1. SnSi2GeO8 [C2]: r2SCAN meta-GGA formation energy from the elements -2.3 eV per atom
2. GaCo3HfTa [P-6m2]: r2SCAN meta-GGA (remark: doubtful: it includes the strain energy of another functional's geometry) formation energy from the elements -0.3 eV per atom
3. ReMoS4 [Pm], 2D form, 1 layer: PET-MAD-S 1.6 (machine-learned potential) (remark: doubtful: it includes the strain energy of another functional's geometry) formation energy from the elements -0.7 eV per atom
4. ordered Bi2S1.5Se1.5 [C2/m], 2D form, 1 layer: PBE+D3 (remark: doubtful: it includes the strain energy of another functional's geometry) formation energy from the elements -0.4 eV per atom